First-principles data

| crystal | case | method | remark | E$_{B}$(W 4f7/2) (E$_{F}$ = 0, calibrated to one experimental line) [eV] | W 4f7/2 binding energy shift relative to the substrate peak [eV] | W 4f7/2 BE shift from the substrate line (initial-state part only) [eV] | final-state contribution to the W 4f7/2 core-level shift relative to the substrate peak [eV] |
|---|---|---|---|---|---|---|---|
| adsorbate-free W(110) | surface W atom (bonded to 10 W, and to Ga and C of the adsorbate; 0.1 Å above the adsorbate-free surface's top heavy atom) beside the adsorbed product of the step GaMe3 → GaMe2* + Me*, at a coverage of 0.88/nm² | r2SCAN ΔSCF on r2SCAN+rVV10 geometries | its lab check passed, but had no case like this; the product may have lower forms | 31.33 | -0.06 | 0.09 | -0.15 |